Computed values

crystal, system, theory, remark, ¹¹⁵In hyperfine A-tensor eigenvalue with the smallest absolute value [MHz], A(¹¹⁵In) principal value (second largest in magnitude) [MHz], principal ¹¹⁵In hyperfine coupling constant of largest magnitude [MHz]
bixbyite In2O3, "Tc_In, charge +1, spin 3/2, on the In site with 6 O at a mean 2.18 Å, about S6 symmetry, nucleus: In with 6 O at 2.12 to 2.27 Å, 3.35 Å from the atom with the most spin, mean of 6 alike", HSE, the isotropic part lacks core polarization, 60.9, 61.1, 66.9